Simulation summary

GaZr (space group #187) / GGA-PBEsol / DOS near EF (about ±0.2 eV) 1.148 states/eV per atom / mean Fermi velocity ⟨vF⟩ 3.422 10⁵ m/s
orthorhombic CoTe₂ / r2SCAN meta-GGA / DOS near EF (about ±0.2 eV) 0.922 states/eV per atom
epsilon-Ti₂N, biaxially strained by -2.4% in the (001) plane / WC / DOS near EF (about ±0.2 eV) 0.500 states/eV per atom
PdNb2S4Se2, sheet / DFT-LDA / DOS near EF (about ±0.2 eV) 0.184 states/eV per atom
Sn₃S₂ (space group #11) / GGA-PBEsol (remark: doubtful) / DOS near EF (about ±0.2 eV) 0.183 states/eV per atom
ScRe₂SiC (space group #63), at the lattice parameters of YRe₂SiC / GGA-PBE / DOS near EF (about ±0.2 eV) 0.477 states/eV per atom
TaNb₂C₃ (space group #8), at the lattice parameters of TaNb₂N₃ / GGA-PBE / DOS near EF (about ±0.2 eV) 0.743 states/eV per atom
AuAg₂Sn₃ (space group #42) / PBE+D3(BJ) / DOS near EF (about ±0.2 eV) 0.355 states/eV per atom
Co2PtSi6 (space group Immm) / DFT-LDA / DOS near EF (about ±0.2 eV) 0.296 states/eV per atom
SbO (space group #221) / r²SCAN+rVV10 / DOS near EF (about ±0.2 eV) 0.212 states/eV per atom
TiZn (space group #187) / GGA-PBEsol / DOS near EF (about ±0.2 eV) 0.621 states/eV per atom / mean Fermi velocity ⟨vF⟩ 3.611 10⁵ m/s / relative energy E_rel vs. the CsCl-type polymorph 174.7 meV atom⁻¹
CoPd (space group #221), at the lattice parameters of CoFe / GGA-PBEsol / DOS near EF (about ±0.2 eV) 1.447 states/eV per atom / C11 325.8 GPa / C12 469.5 GPa / C44 227.9 GPa / maximum local spin moment 1.847 μ_B [observed: unstrained CoPd (phase not stated): ordered moment = 1.97 μB (for Co, neutron diffraction)]